First-principles data

With DFT-LDA, we obtain for Y3Lu3Al2O2 (space group Fmmm) a density of states within about 0.4 eV of the Fermi energy of 0.578 states/eV per atom.
With SCAN, we obtain for WC-type HfS (space group P6̄m2, hexagonal) a density of states within about 0.4 eV of the Fermi energy of 0.101 states/eV per atom.
With r2SCAN meta-GGA, we obtain for Ta₂NbN₃ (space group Ima2, orthorhombic) a density of states within about 0.4 eV of the Fermi energy of 0.111 states/eV per atom.
Calculations on Mn₆GaSn₂Si₃ (space group Cmmm, orthorhombic) (external pressure of 16 GPa) with DFT (PBEsol) yield a density of states within about 0.4 eV of the Fermi energy of 1.009 states/eV per atom, a spin polarization around the Fermi energy of -27.37 % and a highest spin moment of any atom of 1.292 μ_B.
Calculations on Hf₂TiPt₉ (space group P3̄m1, trigonal) ((0001) plane strained biaxially by -1.5%) with HSE06 hybrid DFT yield a density of states within about 0.4 eV of the Fermi energy of 0.279 states/eV per atom, an E_strained − E_unstrained of 11.45 meV per atom and a mean in-plane normal stress in the tension-positive convention of -8.144 GPa.
Calculations on LaC₂ (space group Fmmm, orthorhombic) with HSE06 hybrid DFT yield a density of states within about 0.4 eV of the Fermi energy of 0.280 states/eV per atom and a highest Gamma-point phonon wavenumber of the calculated cell of 1727 1/cm.
Calculations on TiRhNi₂ (space group P4/mmm, tetragonal) with r2SCAN+rVV10 yield a density of states within about 0.4 eV of the Fermi energy of 0.513 states/eV per atom, a spin polarization around the Fermi energy of -46.63 % and a highest spin moment of any atom of 0.400 μ_B.
Calculations on MoIr₃Al₂ (space group P4/mmm, tetragonal) with vdW-DF-cx yield a density of states within about 0.4 eV of the Fermi energy of 0.349 states/eV per atom.
With r2SCAN meta-GGA, we obtain for InB₅Sb₆ (space group P3m1, trigonal) a density of states within about 0.4 eV of the Fermi energy of 0.212 states/eV per atom.
Calculations on NiRu₃Cu₈ (space group P3̄m1, trigonal) with HSEsol yield a density of states within about 0.4 eV of the Fermi energy of 0.378 states/eV per atom.
With r2SCAN meta-GGA, we obtain for PtSiGe (space group Pmn2₁, orthorhombic) a density of states within about 0.4 eV of the Fermi energy of 0.343 states/eV per atom, a highest Gamma-point phonon wavenumber of the calculated cell of 391.4 1/cm and an enthalpy of mixing ΔH_mix from the Pnnm end members PtGe₂ and PtSi₂ of -5.178 meV per atom.
With optB88-vdW, we obtain for Y3Zn2CdIn6 (space group C2/m) a density of states within about 0.4 eV of the Fermi energy of 0.391 states/eV per atom.
Calculations on rock salt InSb with HSE06 hybrid DFT yield a density of states within about 0.4 eV of the Fermi energy of 0.519 states/eV per atom.
Calculations on VTaNbC₃ (space group P4mm, tetragonal) with r2SCAN meta-GGA yield a density of states within about 0.4 eV of the Fermi energy of 0.435 states/eV per atom.
With HISS, we obtain for Pt4Mg3In5 (space group P-43m) a density of states within about 0.4 eV of the Fermi energy of 0.377 states/eV per atom.
With optB86b-vdW, we obtain for Ca₂Mn₂Rh₂AsP₃ (space group C2, monoclinic) a density of states within about 0.4 eV of the Fermi energy of 0.512 states/eV per atom.